Simulation summary

DFT (PBE) predicts that GeC$_{2}$Si$_{7}$ (Cm) has a mass density of 3.019 g/cc, a ⟨d$_{NN}$⟩ of 2.027 angstrom, a unit-cell parameter a of 18.61 angstrom, a unit-cell parameter b of 3.530 angstrom, a cell length c of 5.095 angstrom and an angle between the a and c axes of the conventional cell of 105.5 degrees.
DFT (PBEsol) gives Tl$_{2}$Ga$_{2}$SeS$_{3}$ (Pma2) a mass density of 6.378 g/cc, a ⟨d$_{NN}$⟩ of 2.539 angstrom, a unit-cell parameter a of 6.239 angstrom, a unit-cell parameter b of 7.768 angstrom, a cell length c of 7.772 angstrom and a mean S–neighbor distance (2 nearest neighbors) of 2.328 angstrom.
DFT (PBE) gives Sr$_{2}$Pb$_{2}$Bi$_{2}$AsCl$_{3}$ (Cm) a mass density of 6.034 g/cc, a ⟨d$_{NN}$⟩ of 2.986 angstrom, a unit-cell parameter a of 17.22 angstrom, a unit-cell parameter b of 4.626 angstrom, a cell length c of 8.705 angstrom and an angle between the a and c axes of the conventional cell of 109.3 degrees.
DFT (PBE) predicts that Si$_{3}$GeO$_{8}$ (C2/m) has a mass density of 4.624 g/cc, a ⟨d$_{NN}$⟩ of 1.794 angstrom, a unit-cell parameter a of 8.601 angstrom, a unit-cell parameter b of 5.518 angstrom, a cell length c of 4.312 angstrom and an angle between the a and c axes of the conventional cell of 90.44 degrees.
DFT (PBEsol) gives TiAl2GaO6 (R3) a mass density of 4.731 g/cc, a ⟨d$_{NN}$⟩ of 1.904 angstrom, a unit-cell parameter a of 4.937 angstrom, a cell length c of 13.35 angstrom, a mean Al–neighbor distance (6 nearest neighbors) of 1.935 angstrom and a mean Ga–neighbor distance (6 nearest neighbors) of 2.015 angstrom.
DFT (PBE) predicts that SbAs (R3m) has a mass density of 6.094 g/cc, a ⟨d$_{NN}$⟩ of 2.757 angstrom, a mean Sb–neighbor distance (3 nearest neighbors) of 2.757 angstrom and a mean As–neighbor distance (3 nearest neighbors) of 2.757 angstrom. Measurements on SbAs (hexagonal, R-3m) find a density of 6 g/cm³ (298 K).
DFT (r2SCAN) gives Al2InB3As6 (Cm) a mass density of 4.724 g/cc, a ⟨d$_{NN}$⟩ of 2.195 angstrom, a unit-cell parameter a of 6.476 angstrom, a unit-cell parameter b of 11.22 angstrom, a cell length c of 6.656 angstrom and an angle between the a and c axes of the conventional cell of 108.9 degrees.
DFT (PBEsol) gives BaSrPbHfO$_{6}$ (F-43m) a mass density of 8.020 g/cc, a ⟨d$_{NN}$⟩ of 2.236 angstrom, a unit-cell parameter a of 8.365 angstrom, a mean Ba–neighbor distance (12 nearest neighbors) of 2.958 angstrom and a mean Sr–neighbor distance (12 nearest neighbors) of 2.958 angstrom.
DFT (PBEsol) gives AlGaO$_{3}$ (R3c) a mass density of 5.280 g/cc, a ⟨d$_{NN}$⟩ of 1.885 angstrom, a unit-cell parameter a of 4.888 angstrom, a cell length c of 13.20 angstrom and a mean Al–neighbor distance (6 nearest neighbors) of 1.923 angstrom.
DFT (PBEsol) gives LaIn$_{2}$Ga$_{4}$ (Cmm2) a mass density of 7.004 g/cc, a ⟨d$_{NN}$⟩ of 2.683 angstrom, a unit-cell parameter a of 8.642 angstrom, a unit-cell parameter b of 8.927 angstrom, a cell length c of 7.958 angstrom and a mean In–neighbor distance (5 nearest neighbors) of 2.798 angstrom.
DFT (PBEsol) gives Te$_{3}$Se$_{5}$ (Pm-3m) a mass density of 6.416 g/cc, a ⟨d$_{NN}$⟩ of 2.930 angstrom, a unit-cell parameter a of 5.860 angstrom, a mean Te–neighbor distance (6 nearest neighbors) of 2.930 angstrom and a mean Se–neighbor distance (6 nearest neighbors) of 2.930 angstrom.
DFT (PBEsol) predicts that Ba$_{2}$CaNBi (P4/mmm) has a mass density of 5.910 g/cc, a ⟨d$_{NN}$⟩ of 2.831 angstrom, a unit-cell parameter a of 5.555 angstrom, a cell length c of 4.897 angstrom, a mean Ba–neighbor distance (2 nearest neighbors) of 2.777 angstrom and a mean Ca–neighbor distance (2 nearest neighbors) of 2.448 angstrom.
PBE+D3(BJ) predicts that Mg$_{2}$SnPbO$_{4}$ (I4mm) has a mass density of 5.286 g/cc, a ⟨d$_{NN}$⟩ of 2.078 angstrom, a unit-cell parameter a of 5.561 angstrom, a cell length c of 8.909 angstrom, a mean Sn–neighbor distance (4 nearest neighbors) of 2.208 angstrom and a mean Mg–neighbor distance (4 nearest neighbors) of 2.010 angstrom.
DFT (r2SCAN) gives TaZrN (P31m) a mass density of 10.92 g/cc, a ⟨d$_{NN}$⟩ of 2.200 angstrom, a unit-cell parameter a of 5.457 angstrom, a cell length c of 5.065 angstrom and a mean Zr–neighbor distance (3 nearest neighbors) of 2.267 angstrom.
DFT (PBEsol) gives Sn$_{4}$Si$_{3}$Ge$_{5}$ (Cm) a mass density of 4.961 g/cc, a ⟨d$_{NN}$⟩ of 2.476 angstrom, a unit-cell parameter a of 18.18 angstrom, a unit-cell parameter b of 4.175 angstrom, a cell length c of 8.359 angstrom and an angle between the a and c axes of the conventional cell of 103.4 degrees.
DFT (PBE) gives Pd$_{4}$AsP$_{3}$Br$_{4}$ (P1) a mass density of 5.659 g/cc, a ⟨d$_{NN}$⟩ of 2.345 angstrom, a unit-cell parameter a of 5.813 angstrom, a unit-cell parameter b of 6.787 angstrom, a cell length c of 6.792 angstrom and a mean P–neighbor distance (4 nearest neighbors) of 2.364 angstrom.